compound	symmetry	system	functional	remark	result
wurtzite gallium nitride	-	Mn_{Ga}-Be_{Ga}, charge +1, spin 1, about Cs symmetry, nucleus: Ga with 4 N at 1.92 to 2.02 Å, 3.16 Å from the atom with the most spin, mean of 2 alike	HSE06	-	⁶⁹Ga quadrupole coupling constant 26.3 MHz; ηQ 0.20; local spin population from Voronoi analysis 0.010 electrons; spin-up minus spin-down s occupation in the atom's PAW sphere 0.004 electrons; p-projected spin magnetization within the atom's PAW sphere 0.007 electrons; atomic d spin population ρd (PAW sphere) -0.001 electrons
beta-gallium oxide	C2/m	Sn_{Ga}-Li_{Ga}, charge +1, spin 1, on the Ga site with 4 O at a mean 1.84 Å and the Ga site with 6 O at a mean 2.00 Å, about Cs symmetry, nucleus: Ga with 4 O at 1.82 to 1.86 Å, 3.31 Å from the atom with the most spin, mean of 2 alike	DD-PBE0 on HSE06 geometries	the sign means little, as η is near 1	⁶⁹Ga quadrupole coupling constant 17.6 MHz